When ordered KNa₀.₅Li₀.₅S₀.₅Se₀.₅ in Pmm2 ((100)-plane biaxial strain: -1%) is calculated with r²SCAN, the V/N is 25 A^3/atom.